Calculated properties

LAK ΔSCF on r2SCAN geometries gives a Ga atom (neighbours O at 1.85, 1.86, 1.90 and 2.21 Å; H at 1.67 Å; nearest metal Ga at 2.94 Å; 1.67 Å from the defect) at an O vacancy holding two H (charge 0; as two H on metals; the missing O was bonded to 3 Ga; nearest metals Ga at 1.9 Å, Ga at 1.9 Å, Ga at 2.1 Å, Ga at 3.1 Å and Ga at 3.6 Å) in amorphous oxide of In and Ga in the atomic ratio 1:5 (remark: not checked against measurements; a learned potential made the glass) a Ga 2p binding energy relative to the average for gallium in the defect-free film of -0.19 eV. r2SCAN ΔSCF predicts that a Ga atom (neighbours O at 1.86, 1.87 and 1.89 Å; H at 1.53 Å; nearest metal Zn at 2.86 Å; 1.53 Å from the defect) at an O vacancy holding one H (charge -1; as H on metal; the missing O was bonded to 2 Ga and 1 Zn; nearest metals Ga at 1.6 Å, Zn at 1.7 Å, Ga at 1.9 Å, Ga at 2.9 Å and Zn at 3.4 Å) in amorphous In-Ga-Zn oxide (In:Ga:Zn = 1:3:2) (remark: not checked against measurements; a learned potential made the glass; it may ionize in a larger cell; metals trap two of the electrons, and in HSE06 such forms are almost never as stable as charge +1; without the cell's charged background, about 0.2 eV higher per unit of positive charge) has a Ga 2p binding energy relative to the average for gallium in the defect-free film of -0.29 eV. LAK ΔSCF on r2SCAN geometries predicts that a Ga atom (neighbours O at 1.87, 1.92, 1.96 and 1.97 Å; H at 1.69 Å; nearest metal Zn at 2.77 Å; 1.69 Å from the defect) at an O vacancy holding two H (charge 0; as two H on metals; the missing O was bonded to 3 Ga; nearest metals Ga at 1.8 Å, Ga at 2.1 Å, Ga at 2.2 Å, Ga at 3.1 Å and Zn at 3.4 Å) in amorphous oxide of Ga and Zn in the atomic ratio 5:1 (remark: not checked against measurements; a learned potential made the glass) has a Ga 2p binding energy relative to the average for gallium in the defect-free film of -0.02 eV. r2SCAN ΔSCF predicts that the nearest metal to an H on metal at an O vacancy holding one H (charge -1; with two electrons trapped on metals) in amorphous InGaZnO4 (remark: not checked against measurements; a learned potential made the glass; without the cell's charged background, about 0.2 eV higher per unit of positive charge; most sites may ionize in a larger cell; some sites aren't minima in HSE06; some sites include a lasting rearrangement of the glass; most sites are probably less stable than at charge +1) has a mean Ga 2p core-level binding-energy shift over 24 Ga sites (relative to the Ga mean in the defect-free film) of -0.18 eV, a Ga 2p binding energy minus its mean value in the defect-free film (minimum over 24 Ga sites) of -0.63 eV, a highest Ga 2p core-level shift among 24 Ga sites, relative to the mean Ga 2p binding energy of the defect-free film of 0.22 eV, a ΔBE(Ga 2p) vs. the defect-free film's Ga mean, avg. of the 13 sites bonded to 3 O + 1 H of -0.14 eV and a ΔBE(Ga 2p) vs. the defect-free film's Ga mean, avg. of the 10 sites bonded to 4 O + 1 H of -0.21 eV. PBEsol ΔSCF on r2SCAN geometries gives a defect pair of Ga on the Mg site and an interstitial H atom in magnesia (charge -2, atom: Ga with 1 H at 1.69 Å, 6 O at 2.32 to 2.46 Å and 7 Mg at 2.83 to 2.98 Å, part of the defect) (remark: such values missed their lab check, which had only other elements) a Ga 2p XPS chemical shift vs. Ga on the Mg site (q = +1) of -3.43 eV. HSE06 ΔSCF on r2SCAN geometries gives a Ga atom (neighbours O at 1.80, 1.81, 1.86 and 1.89 Å; nearest metal Ga at 2.96 Å) in amorphous oxide of Ga and Zn in the atomic ratio 2:1 (non-defective cell, melt-quench realization 4) (remark: not checked against measurements; a learned potential made the glass) a Ga 2p binding energy relative to the average for gallium in the defect-free film of -0.03 eV. LAK ΔSCF on r2SCAN geometries gives a Ga atom (with a share of the trapped electrons; neighbours O at 1.86, 1.91 and 2.28 Å; H at 1.79 Å; nearest metal Ga at 2.47 Å; 1.38 Å from the defect) at an O vacancy holding one H (charge -1; as H on metal; the missing O was bonded to 2 Ga; nearest metals Ga at 1.4 Å, Ga at 1.7 Å, Ga at 2.6 Å, In at 2.9 Å and In at 3.5 Å) in amorphous In-Ga oxide (In:Ga = 1:2) (remark: not checked against measurements; a learned potential made the glass; metals trap two of the electrons, and in HSE06 such forms are almost never as stable as charge +1; without the cell's charged background, about 0.2 eV higher per unit of positive charge) a Ga 2p binding energy relative to the average for gallium in the defect-free film of -0.64 eV. HSE06 ΔSCF on r2SCAN geometries gives N on O's site next to Zn on Ga's site in beta-Ga2O3 in C2/m (charge 0, on the O site with 3 Ga at 1.84 to 1.94 Å and the Ga site with 4 O at 1.84 to 1.87 Å, atom: Ga with 3 O at 1.84 to 1.87 Å and 1 N at 1.93 Å, 1.9 Å from the defect) (remark: such values missed their lab check, which had only other elements) a ΔEB(Ga 2p) relative to the same site in the perfect lattice of -0.04 eV and a ΔEB(Ga 2p) relative to the perfect-crystal Ga site average of 0.00 eV.